Calculated properties

We ran MEAM (force field) on orthorhombic Fe<sub>4</sub>Co<sub>3</sub>Ni (Cmmm, orthorhombic) and found that its bulk elastic modulus is 208 GPa.

We ran LDA on rhombohedral Zn<sub>2</sub>PBr (R3m, rhombohedral) and found that its C<sub>44</sub> is 7.79 GPa.

We ran HSE06@PBE on tetragonal ZnGa<sub>2</sub>Se<sub>4</sub> (I-4, tetragonal) (on the lattice of CdGa2Se4) and found that its computed smallest valence-to-conduction band gap at the same k-point is 2.019 eV. Measurements on unstrained ZnGa2Se4 (defect chalcopyrite, I-4) find a band gap of 2.2 eV (298 K, approximate).

When rhombohedral SrHfO<sub>3</sub> (R3m, rhombohedral) is calculated with GGA-PBEsol, the ρ<sub>calc</sub> is 7.586 g cm⁻³, the average nearest-neighbor distance ⟨d<sub>NN</sub>⟩ is 2.187 angstrom, the unit-cell parameter a is 5.790 angstrom, the length of lattice vector c is 7.104 angstrom and the Hf-site bond length averaged over the 6 nearest neighbours is 2.049 angstrom. When SrHfO3 (orthorhombic perovskite, Pnma) is measured, the density is 7.6 g/cm³.